Computed values

harmonic transition-state theory on RPBE//rev-vdW-DF2 gives the loss of one H atom from adsorbed AlH2F to the Al/Ru-terminated RuAl(110) surface, leaving AlHF* and H* a base-10 logarithm of the forward reaction rate constant in s⁻¹ at 200 °C of 12.1, a base-10 logarithm of the forward reaction rate constant in s⁻¹ at 300 °C of 12.3, a base-10 logarithm of the forward reaction rate constant in s⁻¹ at 400 °C of 12.4 and a log10 of the probability of reaction per surface impingement from the gas at 300 °C of 0.0.
HSE06 predicts that Y_{La} in A-La2O3 (charge -1, spin 1/2, about Cs symmetry, nucleus: Y with 7 O at 2.22 to 2.95 Å, part of the defect, 5.22 Å from the atom with the most spin) (remark: hardly checked against measurements for such a metal; the defect's images may have set the spin's place; the isotropic part lacks core polarization) has an isotropic hyperfine constant a of yttrium-89 of 1.35 MHz and an anisotropic ⁸⁹Y hyperfine parameter b (A∥ = a + 2b) of -0.85 MHz.
r²SCAN on HSE06 geometries predicts that the V_{Ga}–B_{Ga} complex in zinc-blende GaAs (F-43m) (charge 0, spin 3/2, about Cs symmetry, nucleus: As with 1 B at 2.16 Å and 3 Ga at 2.49 Å, 3.47 Å from the atom with the most spin) (remark: the ground state is unsure; the isotropic part lacks core polarization; in a test radical the isotropic part was over 25% off the all-electron value) has an A_iso(⁷⁵As) of 25.7 MHz and a ⁷⁵As dipolar hyperfine coupling A_dip (A∥ = A_iso + 2A_dip) of 5.69 MHz.
PBEsol on HSE06 geometries gives the C_{i}–Al_{C} complex in cubic C (Fd-3m) (charge 0, spin 1/2, about C1 symmetry, nucleus: Al with 5 C at 1.79 to 2.24 Å, part of the defect, 4.11 Å from the atom with the most spin) (remark: the isotropic part lacks core polarization) a ²⁷Al isotropic hyperfine coupling constant of 1.38 MHz and a ²⁷Al anisotropic hyperfine constant b (A∥ = a + 2b) of 1.32 MHz.
r²SCAN ΔSCF predicts that Zn on Ga's site next to interstitial H in zinc-blende GaP (F-43m) (charge 0, atom: P with 1 H at 1.41 Å and 3 Ga at 2.36 Å, 1.4 Å from the defect) (remark: such values missed their lab check, which had only other elements; one k-point can split like atoms by about 0.3 eV) has a ΔBE(P 2p) vs. defect-free bulk of 0.64 eV, an initial-state contribution to the P 2p core-level shift relative to the perfect crystal of 0.45 eV and a final-state relaxation contribution to the P 2p BE shift from the perfect-lattice value of 0.19 eV.
HSE06 predicts that C on Mg's site in MgZnSe2 (P-4m2) (an ordered alloy) (remark: the host's gap may be too narrow) has a (2+/+) double donor level above the valence band of 1.17 eV, a (2+/+) double donor level below the conduction band of 1.77 eV, a (−/2−) double acceptor level above the valence band of 2.61 eV and a (−/2−) double acceptor level below the conduction band of 0.33 eV.
r²SCAN on HSE06 geometries gives the O_{i}–Ti_{Zr} complex in monoclinic ZrO2 (P21/c) (charge +1, spin 1/2, about C1 symmetry, nucleus: Ti with 7 O at 1.87 to 2.35 Å, part of the defect, 2.98 Å from the atom with the most spin) (remark: not checked against measurements) a ⁴⁷Ti QCC of 16.5 MHz.
r2SCAN predicts that In2O3:B (Ia-3, 6.25% of In sites, [B] = 1.9×10²¹ cm⁻³) (dopants neutral and periodically repeated, 6-fold coordinated by O, cell held at the undoped r2SCAN lattice, Wyckoff site symmetry 1) (remark: not checked against measurements; another form is close in energy, and other methods may prefer it) has a solute lattice expansion coefficient (linear strain per solute number density) of -1.47 Å³ and a calculated bandgap variation arising from impurity-induced lattice strain alone of 0.048 eV.
r²SCAN-D4//ωB97X-D3(BJ) predicts that the gas-phase protolysis RuCp2 + HBr → RuCpBr + CpH (remark: the same calculation in ωB97M-V missed its lab check on transition metals' reaction enthalpies) has an enthalpy of reaction at 298 K of 172.9 kJ mol⁻¹.
r2SCAN predicts that an O atom (bonded to 3 Ga; 3.20 Å from the defect) at an O vacancy (charge +2; the missing O was bonded to 1 In and 2 Ga; nearest metals Ga at 2.2 Å, In at 2.3 Å, Ga at 2.7 Å, Ga at 2.9 Å and Ga at 3.3 Å) in amorphous In-Ga mixed oxide with a molar In-to-Ga ratio of 1:5 (remark: such values missed their lab check; a learned potential made the glass) has a ¹⁷O quadrupolar coupling constant C_Q of 5.53 MHz and an electric field gradient asymmetry parameter of 0.34.
r2SCAN gives an ordered alloy with C on 1 of 16 Ge sites in Ge (Fd-3m) (neutral Ge15C cell of symmetry F-43m, in shear on (111) along [11-2], other stresses relaxed) an elastic strain energy per atom at a shear strain of 21% of 105.0 meV/atom, an elastic strain energy per atom at a shear strain of 24.5% of 133.6 meV/atom, an elastic strain energy per atom at a shear strain of 28% of 162.7 meV/atom, an elastic strain energy per atom at a shear strain of 31.5% of 191.6 meV/atom and an elastic strain energy per atom at a shear strain of 35% of 219.5 meV/atom.
r²SCAN+rVV10 gives the reaction O-H* + In(NMe2)3 → O-In(NMe2)2* + HNMe2 (first ligand exchange) on β-Ga2O3(010), hydroxylated, terminal OH 5.8 nm⁻², bridging OH 5.8 nm⁻² (A = 1.37 nm² per surface cell) (remark: this method missed its lab check on barriers; a barrierless path may exist; a more strongly bound state lies off this path; the path ends above the lowest product, and the step's own rise may be far lower) an overall barrier height, largest energy difference between any state and a later, higher one, counting desorption of 0.46 eV.
ωB97X-D3(BJ) (ωB97X-V for some structures) gives the protonolysis reaction WCl6(g) + CH3CH2OH(g) → W(CH3CH2O)Cl5(g) + HCl(g) an entropy of activation at 298 K with respect to the free reactants (singlet channel, 1 bar standard state) of -157.0 J/(mol K) and a ZPE contribution to ΔH‡ relative to the separated reactants on the singlet surface of -8.8 kJ mol⁻¹.
r2SCAN gives a Si dangling bond (backed by two Si and one Ge, a centre of the Pb family) near the interface of SiO2 on Si0.5Ge0.5(001) strained to Si (0.9 Å into the Si0.5Ge0.5 from interface 1, total charge 0, reaction: Si-H + H′2 → Si-H′ + HH′) (remark: one path at one site in one model; the same calculation in HSE06 missed its lab check) a reactant-state energy measured from the neutral passivated site and a gas-phase H2 molecule at infinite separation of 0.07 eV and a relative energy of the transition structure (zero: neutral passivated defect alone + gaseous H2) of 2.55 eV.
HSE06-D3(BJ)//r²SCAN+rVV10 gives the reaction Ba(NH3)* + NH3(g) → Ba(NH3)2* at a top Ba atom (originally bonded to 7 F) on BaF2(111) (surface area of 1.48 nm² per cell) (remark: not checked against measurements) a ligand-uptake reaction energy of -0.37 eV.
r²SCAN with HSE06 band edges + a polaron self-interaction correction gives Gd_{Ta} in ferroelectric LiTaO3 (dopant-favourable growth limit, (Δμ_Gd, Δμ_Ta) = (-8.28, -8.51) eV with respect to the elements) (remark: the guest's 4f shell is frozen; not checked against measurements) a formation energy at the VBM for charge state -1 of 5.95 eV.
r2SCAN gives a single Si vacancy in the near-interface region of HfSiO4 on (001)-oriented Si (Si side of interface 1 (upper Si(001) face adjoining HfSiO4), depth 1.8 Å, site with 4 Si neighbors) (remark: one site in one model; shallow levels aren't counted; a nearby site is lower; a lower state of another sort isn't counted; the defect moves or rebonds away from this site; includes a wider rearrangement of the stack; its rebonding leaves an atom further out short of a bond) an equilibrium charge state at EF = E_VBM of Si of 1 e and a charge state of lowest formation energy at the Si conduction band minimum of -2 e.
r²SCAN molecular dynamics gives one impact of a neutral 35 eV Ar atom on free-standing single-layer hexagonal BN (incident along the normal, aimed at a point 0.1 Å from the middle of the widest gap between the top atoms, on a line that passes 1.35 Å from N at the top and 1.38 Å from B at the top, slab at 0 K, depths below the host's highest atom, negative above it) (remark: one trajectory, not a mean) an E_kin,slab(t = 66.9 fs) of 17.93 eV, an E_kin,slab(t = 92.5 fs) of 16.52 eV, an E_kin,slab(t = 114.2 fs) of 15.99 eV and an E_kin,slab(t = 154.6 fs) of 17.30 eV.
r2SCAN predicts that polar orthorhombic (Pca21) ZrO2 with Y on 6.25% of the cation sites and V on 6.25% of the cation sites (stress-free, one quasi-random Zr28Y2V2O64 cell, single domain, axis 1 the long one and 3 along the polarization as counted from fluorite) (remark: not checked against measurements; the polar phase is strongly distorted; uncertain, as one strain is very soft) has a piezoelectric charge constant d31 of 3.9 pm/V, a piezoelectric charge constant d32 of -17.2 pm/V, a piezoelectric charge constant d15 of -18.4 pm/V and a piezoelectric charge constant d24 of 19.3 pm/V.
harmonic transition-state theory on r²SCAN+rVV10//rev-vdW-DF2 gives the reaction MoH(Cp)* → Mo(Cp)* + H* on Si-terminated Mo5Si3(110) (remark: the same calculation in rev-vdW-DF2 missed its lab check on barriers) a base-10 logarithm of the forward reaction rate constant in s⁻¹ at 200 °C of 12.7, a base-10 logarithm of the forward reaction rate constant in s⁻¹ at 300 °C of 12.8, a base-10 logarithm of the forward reaction rate constant in s⁻¹ at 400 °C of 12.8 and a log10 of the reverse rate coefficient in s⁻¹ per surface site at 300 °C, for unit coverages of the reacting species of 11.8.
r2SCAN predicts that the H interstitial near the amorphous Al2O3/bixbyite In2O3(001) interface (bixbyite In2O3, d = 1.3 Å from interface 2, coordinated by 1 O for q = +1 and by 1 In for q = -1) (remark: one site in one model; one charge is only metastable; its depth differs with its charge; the same calculation in HSE06 missed its lab check) has a (+1/-1) charge-transition level measured from the valence-band top of bixbyite In2O3 of 3.19 eV.
binary-encounter-Bethe (BEB) theory on Hartree-Fock orbitals with an ωB97M-V threshold gives gaseous CoCp(C4H6) (name: (butadiene)(cyclopentadienyl)cobalt) (remark: not checked against measurements; its ionization threshold is unsure) a total electron-impact ionization cross section at 50 eV of 21.9 Å², a total electron-impact ionization cross section at 70 eV of 23.7 Å², a total electron-impact ionization cross section at 100 eV of 23.6 Å², a total electron-impact ionization cross section at 200 eV of 19.6 Å², a total electron-impact ionization cross section at 500 eV of 12.0 Å² and a total electron-impact ionization cross section at 1000 eV of 7.44 Å².
CCSD(T)//ωB97X-D3(BJ) gives the gas-phase protolysis RuOF4 + CH3OH → RuO(CH3O)F3 + HF (remark: the same calculation in ωB97M-V missed its lab check on activation energies; its basis overbinds saddles with such heavy atoms, so the barrier is probably too low) a ΔH‡ (298 K, singlet path, vs. separated reactants) of -20.7 kJ mol⁻¹.
PBEsol ΔSCF on r²SCAN+rVV10 geometries predicts that an N atom (bonded to H and 2 C, and to Hf of the surface) of intact adsorbed HNMe2 on monoclinic HfO2 (-111) surface after fluorination (18.3 × 10¹⁴ F atoms/cm²) (adsorbed at a surface density of 0.76 × 10¹⁴ per cm²) (remark: not checked against measurements; the surface is metastable, as it has a lower form; a bond of the surface opens) has a N 1s core-level binding energy shift relative to N bonded to H and 2 C in HNMe2 vapor of 1.22 eV.
RPBE//r²SCAN+rVV10 predicts that the etch step (*O)3SiCl + HCl(g) + H2O(g) → (*O)2SiCl2 + *OH + H2O(g) (HCl breaking the Si-O back bond, with H2O as the proton's relay) on hydroxylated α-cristobalite SiO2(101) (4.9 OH/nm², single silanols) (simulation cell of 1.63 nm²) (remark: r2SCAN+rVV10 missed its lab check on barriers; a higher saddle may lie on the way; a lower path may exist; a proton is already shared or passed in the adsorbed state) has an activation barrier relative to the adsorbed reactants of 2.40 eV.
r2SCAN predicts that V_{Ti} in rutile TiO2 (spin magnetic moments of 2 and 1 μB in charge states 0 and -1, respectively) (remark: one charge is never the lowest (negative U); one vibration describes it poorly; depends on the cell's size; such values missed their lab check) has an effective vibrational energy ħΩ of the charge 0 state along the 0/-1 configuration coordinate of 19 meV, a HR factor, q = -1, starting at the q = 0 geometry of 47 and an effective vibrational energy ħΩ of the charge -1 state along the 0/-1 configuration coordinate of 26 meV.
optB88-vdW//rev-vdW-DF2 gives the surface reaction HCOOH* → HCOO* + H* over Rh(111) in the presence of 1.3 adsorbed acac groups per nm² (1.57 nm² cell, acac: acetylacetonate) (remark: the same calculation in rev-vdW-DF2 missed its lab check on clean surfaces' barriers; the clean surface's value is doubtful; the clean surface's cell may differ in width) a transition-state energy relative to that on the clean surface, both referenced to the gas phase of -0.09 eV.
r²SCAN-D4//ωB97X-D3(BJ) gives the gas-phase dissociation Ti(OMe)4(NHMe2) → Ti(OMe)4 + HNMe2 (remark: not checked against measurements) a bond strength (BDE, 0 K) of 0.60 eV.
B3LYP-D4/C-PCM gives the second transition state in the aqueous cleavage of the Si-O bond of Si(OH)2-O in the ring Si(OH)2O(SiH2O) (a cluster model of strained SiO2) by HF with H3PO4 (3 further explicit waters, etchant at 1 mol/L, its parts already together, associative path; at this point: Si-O breaks and H transfer) a Si–O distance to the leaving group of 1.987 angstrom and an absolute value of the imaginary frequency of 403 cm^-1.
RPBE//r²SCAN+rVV10 gives the reaction Y(hfac)3* → Y(hfac)3(g) at the added Y atom (originally bonded to 6 F) on YF3(010) plus one YF3 unit (surface area of 1.66 nm² per cell) (remark: not checked against measurements) an energy to desorb the etch product of -1.74 eV.
HSE06-D3(BJ)//r²SCAN+rVV10 gives a neutral As atom on Si's site in clean Si(001)-2×1, strained by −1.5% in its plane (in-plane supercell area of 2.29 nm²) (remark: a carrier lies partly on the slab's underside; its electronic state is in doubt; its k-points omit Γ, so the gap may be too wide) a calculated gap between the highest occupied and lowest unoccupied slab levels, with As in the sixth atomic layer of 0.20 eV, a highest occupied level of the slab (with As in the sixth atomic layer, relative to vacuum) of -4.70 eV, a lowest unoccupied level of the slab (with As in the sixth atomic layer, relative to vacuum) of -4.51 eV, a calculated gap of the thin slab with its surface states (with As in the ninth atomic layer) of 0.18 eV, a highest occupied level of the slab (with As in the ninth atomic layer, relative to vacuum) of -4.70 eV and a lowest unoccupied level of the slab (with As in the ninth atomic layer, relative to vacuum) of -4.52 eV.
harmonic transition-state theory on RPBE//rev-vdW-DF2 gives the reaction Ni(CH2CHCH2)(Cp)* → Ni(CH2CHCH)(Cp)* + H* on Ni/Si-terminated NiSi(111) precovered with 2.6 N(CH3)2 per nm² (in-plane cell area 1.16 nm²) (remark: the layer rearranges into a higher form than its reference, and a lower one may exist; the barrier may be too low, as DFT didn't follow the whole path; may be too fast, as any rise to the separated fragments isn't counted; the reactant is unbound in this method, so this means little) a base-10 logarithm of the forward reaction rate constant in s⁻¹ at 200 °C of 3.2, a base-10 logarithm of the forward reaction rate constant in s⁻¹ at 300 °C of 4.9 and a base-10 logarithm of the forward reaction rate constant in s⁻¹ at 400 °C of 6.2.